indium substituting for hafnium near the interface of amorphous HfO2 on amorphous InGa3Zn2O8, a-HfO2 side, 2.2 Å from interface 2, site with 6 O nearest neighbors
functional: TASK
remark: one site in one model; involves a charge at which the stack's own anions bond to each other; the same calculation in HSE06 missed its lab check
effective electron correlation energy, U_eff, of the defect in charge state 0: -0.25 eV

In on the As site near the interface of HfO2 on In-terminated InAs(001), 1.1 Å into the InAs from interface 2, the lower cation-terminated (001) face of InAs against HfO2, at a site bonded to 4 In
functional: hybrid DFT (HSE06)
remark: one site in one model; includes a wider rearrangement of the stack; not converged with the cell's size; its depth differs with its charge; this method missed its lab check
effective electron correlation energy, U_eff, of the defect in charge state +2: 0.64 eV
effective electron correlation energy, U_eff, of the defect in charge state +1: -0.35 eV

extra Cu atom at an interstitial site near the SiO2/Si3N4 interface, 0.5 Å into the amorphous SiO2 from interface 2, bonded to 2 N + 2 O at charge +2, bonded to 1 N + 1 O + 2 Si at charge -1
functional: TASK
remark: one site in one model; its depth differs with its charge; the same calculation in HSE06 missed its lab check
effective electron correlation energy, U_eff, of the defect in charge state +1: 3.13 eV

a Si vacancy near the interface of SiO2 on 4H-SiC(1-100), 1.0 Å into the 4H-SiC from interface 1, at a site bonded to 3 C + 1 O
functional: TASK
remark: one site in one model; the defect moves or rebonds away from this site; includes a wider rearrangement of the stack; not converged with the cell's size; the same calculation in HSE06 missed its lab check
effective electron correlation energy, U_eff, of the defect in charge state +2: 1.59 eV

an O vacancy near the interface of HfSiO4 on Si(001), 4.0 Å into the amorphous HfSiO4 from interface 1, the upper (001) face of Si against HfSiO4, at a site bonded to 2 Hf + 1 Si
functional: TASK
remark: one site in one model; includes a wider rearrangement of the stack; a nearby site is lower; a lower state of another sort isn't counted; the defect moves or rebonds away from this site; not converged with the cell's size; a lower structure may be missing; the same calculation in HSE06 missed its lab check
effective electron correlation energy, U_eff, of the defect in charge state +1: 1.04 eV

interstitial O near the interface of amorphous HfO2 on amorphous InGaZn4O7, 0.5 Å into the amorphous InGaZn4O7 from interface 1, bonded to 2 O at charge +2, bonded to 2 Hf + 1 Zn at charge -2
functional: HISS
remark: one site in one model; includes a wider rearrangement of the stack; the defect moves or rebonds away from this site; the same calculation in HSE06 missed its lab check
effective electron correlation energy, U_eff, of the defect in charge state -1: -0.67 eV

single oxygen vacancy near the interface between (100)-oriented orthorhombic HfO2 and the amorphous SiO2 beneath it, o-HfO2, d = 0.7 Å from interface 1, 2 Hf neighbours
functional: HISS
remark: one site in one model; a lower state of another sort isn't counted; the same calculation in HSE06 missed its lab check
effective electron correlation energy, U_eff, of the defect in charge state +1: 0.54 eV

N_O defect in a-In-Ga-Zn-O with a cation ratio of In:Ga:Zn = 5:1:6, O site with Ga–O = 1.82 Å, Zn–O = 1.85 Å and In–O = 2.06 Å before defect formation
functional: DFT (r2SCAN)
remark: a learned potential made the glass; not checked against measurements, and a related check on crystals missed; a single hole may be bound too weakly; one site in one model
correlation energy U including structural relaxation: 0.10 eV

oxygen interstitial (O_i) in low-density amorphous InGaZnO4, density 4.75 g/cc, site where it relaxes to a peroxide ion in the 0 charge state, with one O coordinated to In at 2.17 and 2.25 Å and the other to Zn at 2.09 Å and In at 2.16 Å
functional: HISS
remark: a learned potential made the glass; not checked against measurements, and a related check on crystals missed; a single hole may be bound too weakly; one site in one model; includes a lasting rearrangement of the glass
correlation energy U including structural relaxation: -1.55 eV

indium substituting for hafnium near the interface of amorphous HfO2 on amorphous InGaZnO4, a-HfO2 side, 2.1 Å from interface 1, site with 7 O nearest neighbors
functional: hybrid DFT (HSE06)
remark: one site in one model; involves a charge at which the stack's own anions bond to each other; this method missed its lab check
effective electron correlation energy, U_eff, of the defect in charge state 0: -0.67 eV

indium vacancy near the Al2O3/In0.5Ga0.5As(110) interface, depth 7.0 Å in In0.5Ga0.5As from interface 2, the lower (110) In0.5Ga0.5As face in contact with Al2O3, bonded to 4 As
functional: hybrid DFT (HSE06)
remark: one site in one model; this method missed its lab check
effective electron correlation energy, U_eff, of the defect in charge state -1: 0.14 eV
effective electron correlation energy, U_eff, of the defect in charge state -2: 0.13 eV

indium substituting for aluminum near the interface of amorphous Al2O3 on amorphous InGa3Zn2O8, a-InGa3Zn2O8 side, 0.0 Å from interface 2, site with 4 O nearest neighbors
functional: hybrid DFT (HSE06)
remark: one site in one model; involves a charge at which the stack's own anions bond to each other; not converged with the cell's size; this method missed its lab check
effective electron correlation energy, U_eff, of the defect in charge state +1: -0.09 eV